Calculated properties

Calculations on the initial uptake of bis(ethylcyclopentadienyl)ruthenium with no inhibitor on bare Ru(0001) vs. hydroxylated monoclinic ZrO2(-111) (4.5 bridging OH nm⁻²) (at 10 Pa precursor) with transition-state theory on optB88-vdW//r2SCAN+rVV10 (no better than guessing on published processes) (remark: r2SCAN+rVV10 missed its lab check on sticking probabilities; first steps on ideal surfaces, not a film's selectivity; this approach missed its lab check on selectivity; uptake on Ru(0001) may be too high; uptake on ZrO2 may be too high) yield a log10(R_Ru(0001)/R_ZrO2) for uptake at 150 °C of 12.7, a log10(R_Ru(0001)/R_ZrO2) for uptake at 250 °C of 11.4 and a log10(R_Ru(0001)/R_ZrO2) for uptake at 350 °C of 10.4.